Simulation summary

Calculations on Re on Sb's site in stibnite Sb2S3 (space group Pnma) (on the 4c site with 6 S neighbours at a mean 2.84 Å) with r²SCAN+rVV10 (remark: this charge state isn't settled) yield a distance from the Re atom to its nearest neighbour, S (charge +5) of 2.23 Å, a displacement of the Re atom from the lattice site (charge +5) of 0.31 Å, a distance from the Re atom to its nearest neighbour, S (charge +4) of 2.33 Å, a displacement of the Re atom from the lattice site (charge +4) of 0.31 Å, a distance from the Re atom to its nearest neighbour, S (charge +3) of 2.39 Å and a displacement of the Re atom from the lattice site (charge +3) of 0.33 Å.

With harmonic transition-state theory on r²SCAN+rVV10//rev-vdW-DF2, we obtain for the reaction Rh(CH2CHCH2)(CO)2* → Rh(CH2CHCH2)(CO)* + CO* on Si-terminated MnP-type RhSi(011) (axes b < a < c) precovered with 7.6 I per nm² (1.58 nm² cell) (remark: the same calculation in rev-vdW-DF2 missed its lab check on clean surfaces' barriers; may be too fast, as any rise to the separated fragments isn't counted) a log10 of the reaction probability per collision from the gas (300 °C, if the layer doesn't block it) of -8.2.